Computed values

r2SCAN predicts that tetragonal Ge3Sn (P-4m2) has an enthalpy of formation of 0.05 eV per atom.
HSE06 gives tetragonal AlInS2 (I4/mcm) a calculated minimum direct energy gap of 0.61 eV.